Simulation summary

r2SCAN+U run on NaAl2WO6 (space group C2/c, monoclinic) finished: c-axis electron effective mass = 3.0 m_0